Calculated properties

SnMgBa2Se5 (Cmc21) by r2SCAN+rVV10 -> electrons per atom (filled shells, Ba 5p) 6.0, band centre from the valence band top (filled shells, Ba 5p) -12.20 eV, electrons per atom (filled shells, Sn 5s) 1.3, band centre from the valence band top (filled shells, Sn 5s) -8.22 eV, electrons per atom (filled shells, Sn 5p) 2.1, electrons per atom (filled shells, Se 4p) 5.0
Au2PdLa6N (P21/c) by DFT-r2SCAN -> electrons per atom (filled shells, Au 5d) 9.5, band centre from the Fermi level (filled shells, Au 5d) -4.98 eV, electrons per atom (filled shells, N 2p) 3.9, band centre from the Fermi level (filled shells, N 2p) -3.17 eV
AcRbS2 (R-3m) by r2SCAN+rVV10 -> electrons per atom (filled shells, Rb 4p) 6.0, band centre from the valence band top (filled shells, Rb 4p) -9.62 eV, electrons per atom (filled shells, Ac 6d) 1.7, electrons per atom (filled shells, Ac 5f) 0.5, band centre from the valence band top (filled shells, Ac 5f) -1.68 eV, electrons per atom (filled shells, S 3p) 4.9
Ga3AgK2F12 (R-3m) by DFT-r2SCAN -> electrons per atom (filled shells, K 3p) 6.0, band centre from the valence band top (filled shells, K 3p) -11.83 eV, electrons per atom (filled shells, Ag 4d) 10, band centre from the valence band top (filled shells, Ag 4d) -0.47 eV, electrons per atom (filled shells, Ga 4s) 0.4, band centre from the valence band top (filled shells, Ga 4s) -7.58 eV
Li6Ag5Zn (C2/m) by DFT-r2SCAN -> electrons per atom (filled shells, Ag 4d) 9.9, band centre from the Fermi level (filled shells, Ag 4d) -4.94 eV, electrons per atom (filled shells, Zn 3d) 10, band centre from the Fermi level (filled shells, Zn 3d) -7.39 eV
C6H10Br4FeN2 (P21/m) by r2SCAN+rVV10 -> electrons per atom (filled shells, N 2p) 3.1, band centre from the valence band top (filled shells, N 2p) -7.85 eV, electrons per atom (filled shells, H 1s) 0.6, band centre from the valence band top (filled shells, H 1s) -6.95 eV, electrons per atom (filled shells, Fe 3d) 6.1, band centre from the valence band top (filled shells, Fe 3d) -4.83 eV
In2PdSc (Cmcm) by DFT-r2SCAN -> electrons per atom (filled shells, In 5p) 2.3, band centre from the Fermi level (filled shells, In 5p) -2.98 eV
C22H24Cl2N2O4 (P-1) by r2SCAN+rVV10 -> electrons per atom (filled shells, C 2p) 2.7, band centre from the valence band top (filled shells, C 2p) -5.67 eV, electrons per atom (filled shells, H 1s) 0.6, band centre from the valence band top (filled shells, H 1s) -5.98 eV, electrons per atom (filled shells, O 2p) 4.6, band centre from the valence band top (filled shells, O 2p) -3.66 eV
MgTiCo2 (P4/mmm) by DFT-r2SCAN -> electrons per atom (filled shells, Ti 3d) 3.0, band centre from the Fermi level (filled shells, Ti 3d) -2.15 eV, electrons per atom (filled shells, Co 3d) 8.0, band centre from the Fermi level (filled shells, Co 3d) -1.92 eV
In4ZnPd2 (R-3m) by DFT-r2SCAN -> electrons per atom (filled shells, Pd 4d) 9.3, band centre from the Fermi level (filled shells, Pd 4d) -3.41 eV, electrons per atom (filled shells, Zn 3d) 10, band centre from the Fermi level (filled shells, Zn 3d) -7.49 eV, electrons per atom (filled shells, In 5s) 1.2, band centre from the Fermi level (filled shells, In 5s) -5.37 eV
SnCuCe (P63mc) by DFT-r2SCAN -> electrons per atom (filled shells, Ce 5d) 2.2, band centre from the Fermi level (filled shells, Ce 5d) -2.37 eV, electrons per atom (filled shells, Ce 4f) 1.2, band centre from the Fermi level (filled shells, Ce 4f) -0.48 eV, electrons per atom (filled shells, Cu 3d) 9.7, band centre from the Fermi level (filled shells, Cu 3d) -3.14 eV
TaNb2Mn (P4/mmm) by DFT-r2SCAN -> electrons per atom (filled shells, Ta 5d) 4.0, band centre from the Fermi level (filled shells, Ta 5d) -1.82 eV, electrons per atom (filled shells, Nb 4d) 4.3, band centre from the Fermi level (filled shells, Nb 4d) -1.96 eV, electrons per atom (filled shells, Mn 3d) 5.7, band centre from the Fermi level (filled shells, Mn 3d) -2.12 eV